First-principles data

* pristine Mo(110), N atom (bonded to 2 H and C, and to Mo of the surface) of intact adsorbed tBuNH2, adsorbed at an areal density of 0.89/nm²: RPBE ΔSCF on r2SCAN+rVV10 geometries (remark: not checked against measurements) core-level N 1s binding-energy shift (relative to N bonded to 2 H and C in gaseous tBuNH2, after adding the adsorbate-free surface's work function) -0.31 eV
* SiO2/GaN stack with interfaces on the polar GaN faces, N atom (bonded to 1 Ge at 1.89 Å and 3 Ga at 1.91 to 1.98 Å; bonded to the added Ge; 1.6 Å into the GaN from the interface at the Ga face (0001) of GaN) at a Ga dangling bond (backed by three N) with Ge in place of the Ga (charge +1; spin moment 1 μB; 0.7 Å into the GaN from the interface at the Ga face (0001) of GaN) in a stack: HSE06 ΔSCF (remark: atoms' shifts narrowly missed their lab check; one small model of the interface; the mean of any spin-split line) N 1s core-level shift relative to the mean binding energy inside defect-free GaN 0.55 eV
* amorphous Ta2O5 surface at a coverage of 4.7 OH per nm², N atom (in C8H19N2Ta; bonded to C and Ta) of the adsorbed product of the step O-H* + O-Ta(NtBu)(NEt2)2* → (O)2Ta(NtBu)(NEt2)* + HNEt2 (earlier: Ta(NtBu)(NEt2)3 binds at O-H and loses NEt2 as HNEt2), adsorbed at an areal density of 0.79/nm²: HSE06 ΔSCF on r2SCAN+rVV10 geometries (remark: not checked against measurements; one small patch, and a learned potential made the glass; the surface is metastable, as it has a lower form; the product may have lower forms) core-level N 1s binding-energy shift (relative to N bonded to C and Ta in gaseous Ta(NtBu)(NEt2)3) -0.52 eV
* AlN(10-10), with one NH2 on each top Al and one H on each top N, N atom (in C6H18N3Sn; bonded to 2 C and Sn; one of 2 alike) of the adsorbed product of the step N-H* + Sn(NMe2)4 → N-Sn(NMe2)3* + HNMe2, coverage 1.08 per nm²: PBEsol ΔSCF on r2SCAN+rVV10 geometries (remark: not checked against measurements; the product may have lower forms) N 1s binding energy shift with respect to N bound to 2 C and one Sn in gas-phase TDMASn -2.06 eV
* Si3N4/GaN stack with interfaces on the polar GaN faces, N atom (bonded to 2 Si at 1.73 to 1.74 Å and 1 Ga at 1.88 Å; 0.0 Å from the defect's centre; 1.1 Å into the amorphous Si3N4 from the interface at the Ga face (0001) of GaN) at an N dangling bond (backed by two Si and one Ga) (charge -1; 1.1 Å into the amorphous Si3N4 from the interface at the Ga face (0001) of GaN) in a stack: r2SCAN ΔSCF on HSE06 geometries (remark: atoms' shifts narrowly missed their lab check; one small model of the interface; includes this model's interface dipole) N 1s core-level shift relative to the mean binding energy inside defect-free GaN -1.45 eV
* amorphous InGaZnO4 surface at a coverage of 6.9 OH per nm², N atom (in C6H18N3Ta; bonded to 2 C and Ta; N-C 1.45 Å, N-Ta 1.99 Å; one of 2 alike) of the adsorbed product of the step O-H* + O-Ta(NMe2)4* → (O)2Ta(NMe2)3* + HNMe2 (earlier: Ta(NMe2)5 binds at O-H and loses NMe2 as HNMe2), adsorbed at an areal density of 0.86/nm²: HSE06 ΔSCF on r2SCAN+rVV10 geometries (remark: not checked against measurements; one small patch, and a learned potential made the glass; the surface is metastable, as it has a lower form; the product may have lower forms) shift of the N 1s binding energy relative to N bonded to 2 C and Ta in gaseous Ta(NMe2)5, mean over 5 alike atoms 0.48 eV
* TMS-functionalized α-cristobalite SiO2(101) with 2.4 O-TMS and 2.4 OH per nm², N atom (in a molecule with no bond to the surface; bonded to 2 C and Hf; one of 4 alike) of intact adsorbed Hf(NEtMe)4, adsorbed at an areal density of 0.61/nm²: PBEsol ΔSCF on r2SCAN+rVV10 geometries (remark: not checked against measurements; one of several forms of this termination) N 1s core-level shift relative to N bonded to 2 C and one Hf in gas-phase Hf(NEtMe)4 -0.67 eV
* TaN(001)/a-HfO2/TaN(001) MIM structure with 4.8 added oxygen atoms per nm², N atom (bonded to 6 Ta at 2.17 to 2.30 Å; 3.1 Å from the defect's centre; 2.2 Å into the electrode from the electrode's other outer plane) at an N vacancy (4.4 Å into the electrode from the electrode's outer plane) in a stack: LAK ΔSCF on r2SCAN geometries (remark: atoms' shifts narrowly missed their lab check; one small model of the interface; the stack has a lower, rebuilt form) ΔEB(N 1s) relative to the same atom in the defect-free system -0.18 eV